According to r2SCAN+rVV10, a substitutionally disordered alloy of PtxTi1−xSe2 (x = 0.762) in P-3m1 has a mean atomic volume of 22.1 Å³/atom.
According to r2SCAN with HSE06 band edges, substitutional N on the O site in scheelite-type MoCaO4 (remark: further charges may be stable) has a no-phonon line energy for electron trapping by the defect in charge state 0 of 2.62 eV, a reorganization energy for electron capture by the q = 0 defect of 0.93 eV, a ⟨ħω⟩ (e⁻ capture, initial q = 0) of 73 meV, a Huang–Rhys factor S (lower bound, electron capture, q = 0) of 12.7, a classical activation energy for non-radiative electron capture by a centre of charge 0 of 0.77 eV and an Eem (radiative e⁻ capture, initial charge 0) of 1.69 eV.
According to r²SCAN, the (001) surface of PdAg2S in Cmcm (ending in Ag2S over Pd and, on the other side, ending in Pd over Ag2S) has an averaged surface energy E_surf of 0.85 J/m2 and an average isotropic surface stress (positive = tensile) of 1.1 N/m.
According to r2SCAN with HSE06 band edges, Zr vacancy in Pb4ZrTi3O12 in I4mm (remark: further charges may be stable) has a (0/−4) CTL above the VBM of 0.50 eV and a (0/−4) CTL below the CBM of 2.83 eV.
According to HSE, the (110) surface of La2CuO4 in Cmce (ending in Cu over La, from the bulk band edges) has an electron affinity (EA) of 1.89 eV.
At the r2SCAN+U level, a substitutionally disordered alloy of YVxCr1−xO3 (x = 0.75) in Pnma shows a mixing energy of 1.9 meV per atom, an enthalpic interaction parameter of 0.051 eV per shared site, a net spin magnetic moment per atom of 0.45 μB/atom, a ρ of 5.57 g/cc and a deviation from Vegard's law, (V − V_Vegard)/V_Vegard of 0.1 %.
According to r2SCAN+rVV10, a (100)-oriented Ag2BaSiSe4 surface in I-42m (outermost layer 2 Se, subsurface BaAg2Si) has an E_surf of 0.44 J/m2.
According to r²SCAN, a (10-11)-oriented Al5Mo surface in P321 (outermost layer 3 Al (out of 7 Al), subsurface 2 Al and, on the other side, outermost layer 4 Al (out of 7 Al), subsurface 2 Al) has an averaged surface energy E_surf of 1.68 J/m2 and an average isotropic surface stress (positive = tensile) of 0.9 N/m.